Computed values

PET-MAD-S 1.6 (machine-learned potential) predicts that GaInO3 (R3) has a VRH shear modulus G of 76.07 GPa, a Young's modulus (Voigt–Reuss–Hill average) of 197.0 GPa, an elastic modulus C11 of 336.6 GPa, an elastic modulus C12 of 140.7 GPa, an elastic modulus C13 of 78.44 GPa and an elastic modulus C33 of 223.8 GPa.